We ran RPBE//rev-vdW-DF2 on the reaction Rh(MeCp)(chd)* + H* → Rh(chd)* + MeCpH* on Rh(211) precovered with 11.2 H per nm² (1.78 nm² cell, MeCpH: 1-methylcyclopentadiene, chd: 1,3-cyclohexadiene) (remark: an adsorbate's ring lies on the surface, and has nearly left its metal; the barrier may be too low, as DFT didn't follow the whole path; only an estimate, as no saddle converged) and found that its activation barrier with respect to the separately adsorbed reactants is 0.96 eV.
We ran rev-vdW-DF2 on the reaction Ni(tmeda)Cl2* + Si* → Ni(tmeda)Cl* + SiCl* on Ni/Si-terminated NiSi(111) precovered with 2.6 Si per nm² (1.54 nm² cell, tmeda: tetramethylethylenediamine) (remark: this method missed its lab check on clean surfaces' barriers; an adsorbed state may be short-lived; further bonds break past the saddle) and found that its activation barrier with respect to the separately adsorbed reactants is 0.49 eV.
We ran optB88-vdW//rev-vdW-DF2 on the reaction MoF6* + SiI3* → MoF5* + SiFI3* on Mo/Si-terminated tetragonal MoSi2(110) (remark: the same calculation in rev-vdW-DF2 missed its lab check; the path may rise further; only an estimate, as no saddle converged) and found that its activation barrier with respect to the separately adsorbed reactants is 0.43 eV.
When the elementary step CHCHCC(O)CH2CH2CC* + O* → CCHCC(O)CH2CH2CC* + OH* on Ir(100) is calculated with r2SCAN+rVV10//rev-vdW-DF2 (remark: the same calculation in rev-vdW-DF2 missed its lab check), the activation barrier with respect to the separately adsorbed reactants is 1.02 eV.
We ran RPBE//rev-vdW-DF2 on the Langmuir–Hinshelwood step TiF4* + Al* → TiF3* + AlF* on Al-precovered (17.1 Al per nm²), Al-terminated Al3Ti(110) (1.4 nm² cell) (remark: the surface itself rearranges; the layer rearranges into a higher form than its reference, and a lower one may exist; a structure isn't fully relaxed; the barrier may be too low, as DFT didn't follow the whole path; DFT didn't follow the whole path; the top lies below the separated reactants or products) and found that its activation barrier with respect to the separately adsorbed reactants is -0.15 eV.
We ran r2SCAN+rVV10//rev-vdW-DF2 on the reaction Ru(cymene)(chd)* + O* → Ru(cyclo[C(CH(CH2)(CH3))CHCHC(CH3)CHCH])(chd)* + OH* on Ru(10-15) precovered with 5.9 O per nm² (1.69 nm² cell, chd: 1,3-cyclohexadiene, cymene: p-cymene) (remark: the same calculation in rev-vdW-DF2 missed its lab check on clean surfaces' barriers; the layer rearranges into a higher form than its reference, and a lower one may exist; an adsorbate's ring lies on the surface, and has nearly left its metal; an adsorbed state may be short-lived; it may split as it lands; the barrier may be far too high, as the path may not begin at the reactant's lowest pose; the search may have missed a lower arrangement of the layer) and found that its activation barrier with respect to the separately adsorbed reactants is 1.67 eV.
We ran RPBE//rev-vdW-DF2 on the elementary step AlH3* + NiCl2* → AlH3Cl* + NiCl* on Al-terminated Ni2Al3(10-11) and found that its activation barrier with respect to the separately adsorbed reactants is 0.59 eV.
We ran r2SCAN+rVV10//rev-vdW-DF2 on the reaction Ni(tmeda)Cl2* + Al* → Ni(tmeda)Cl* + AlCl* on Al/Ni-terminated NiAl(110) precovered with 12.2 Al per nm² (1.64 nm² cell, tmeda: tetramethylethylenediamine) (remark: the same calculation in rev-vdW-DF2 missed its lab check on clean surfaces' barriers; an adsorbed state may be short-lived; it may split as it lands; the surface itself rearranges) and found that its activation barrier with respect to the separately adsorbed reactants is 0.52 eV.
We ran RPBE//rev-vdW-DF2 on the reaction TiF4* + SiH3* → TiF3* + SiH3F* on the Si/Ti-terminated Ti5Si3(0001) surface (remark: the program warned about an electronic state; only an estimate, as no saddle converged) and found that its activation barrier with respect to the separately adsorbed reactants is 0.64 eV.
We ran rev-vdW-DF2 on the reaction Mo(CH2CHCH2)Cp(CO)2* + O* → Mo(CH2CHCH2)(CO)2* + cyclo[CH(O)CHCHCHCH]* on Mo(110) precovered with 9.1 O per nm² (1.75 nm² cell) (remark: this method missed its lab check on clean surfaces' barriers; the layer rearranges into a higher form than its reference, and a lower one may exist; the barrier may be too low, as DFT didn't follow the whole path; only an estimate, as no saddle converged) and found that its activation barrier with respect to the separately adsorbed reactants is 3.63 eV.
When the elementary step cyclo[CH(O)CH2CH2CHCHCH2CH2CH]* + O* -> cyclo[C(O)CH2CH2CHCHCH2CH2CH]* + OH* on the Pt(111) surface is calculated with r2SCAN+rVV10//rev-vdW-DF2 (remark: the same calculation in rev-vdW-DF2 missed its lab check), the activation barrier with respect to the separately adsorbed reactants is 1.74 eV.
We ran rev-vdW-DF2 on the reaction RuCl2(CO)3* + AlH3* → RuCl(CO)3* + AlH3Cl* on the Al/Ru-terminated RuAl(110) surface (remark: this method missed its lab check; a much lower path may exist; the path's real top is probably higher; only an estimate, as no saddle converged) and found that its activation barrier with respect to the separately adsorbed reactants is 2.28 eV.
We ran rev-vdW-DF2 on adsorbed Si2H6 reacting with adsorbed Cl to give adsorbed SiH3SiH2 plus adsorbed HCl on the Si-terminated (111) surface of CoSi2 precovered with 9.0 Cl per nm² (1.12 nm² cell) (remark: this method missed its lab check on clean surfaces' barriers; the surface itself rearranges; the layer rearranges into a higher form than its reference, and a lower one may exist; the barrier may be too high, as the path starts above the reactants' lowest state; may include a further rebuilding of the surface) and found that its activation barrier with respect to the separately adsorbed reactants is 2.33 eV.